First-principles data

Crystal  Space group  System  Theory  Remark  Result
Cd2Zn3S2Se3  Imm2  neutral Zn interstitial, 30-atom cell  HSE06  -  computed largest gap near EF 0.584 eV; computed energy gap between occupied and unoccupied states 0.114 eV
Al₃Ga₃PAs₅  Pm, #6  neutral vacant gallium site (next to 3 As and 1 P), simulation box of 24 atoms  HSEsol  doubtful: the moment doesn't fit the electron count, so bands are partly filled on this k-mesh  computed largest gap near EF 1.108 eV; computed energy gap between occupied and unoccupied states 0.000 eV; net μ_spin per cell 1.248 μB; highest spin magnetic moment among all atomic sites 0.275 μB